Simulation summary

We ran r2SCAN on ScZr2Rh in P4mm and found that its partial DOS of Sc 3d states at E$_{F}$ per eV and Sc atom is 0.70, its partial DOS of Zr 4d states at E$_{F}$ per eV and Zr atom is 0.70 and its partial DOS of Rh 4d states at E$_{F}$ per eV and Rh atom is 0.48.

When Ca$_{3}$Pt$_{2}$Ga$_{2}$ in Pbcm is calculated with r2SCAN, the partial DOS of Ca 3d states at E$_{F}$ per eV and Ca atom is 0.22, the partial DOS of Pt 5d states at E$_{F}$ per eV and Pt atom is 0.15, the partial DOS of Ga 4s states at E$_{F}$ per eV and Ga atom is 0.022 and the partial DOS of Ga 4p states at E$_{F}$ per eV and Ga atom is 0.62.